Computed values

Measurements on the (110) surface of ZnSe (F-43m) find a surface energy of 0.6 J/m² ((110) face, fracture energy, fracture experiments). Calculations on sphalerite zinc monoselenide(110) (12.0 Å slab) with r2SCAN (remark: doubtful: it includes the strain energy of another functional's geometry) yield a surface formation energy of 0.4 J m-2. Calculations on B2 ruthenium monosilicide(110) (8.2 Å slab) with PET-OMat-S (machine-learned potential) yield a surface formation energy of 1.6 J m-2. With LDA, we obtain for the (100) surface of NaAlSi in P4/nmm (10.2 Å film) a surface formation energy of 0.8 J m-2. With PBE, we obtain for quartz-type germanium(IV) oxide(0001) (7.6 Å slab) a surface formation energy of 0.9 J m-2. Calculations on CuOSY(11-20) in #160 (5.7 Å slab) with WC (remark: doubtful: it includes the strain energy of another functional's geometry) yield a surface formation energy of 1.0 J m-2. Calculations on the (110) surface of V2CN in P4/mmm (10.3 Å film) with PBEsol (remark: doubtful: it includes the strain energy of another functional's geometry) yield a surface formation energy of 1.4 J m-2. Calculations on HfO4V(010) in #7 (4.9 Å slab) with PBE yield a surface formation energy of 0.7 J m-2. Calculations on the (110) surface of TiIn in P4/mmm (4.2 Å film) with PET-OMAD-S (machine-learned potential) yield a surface formation energy of 1.3 J m-2.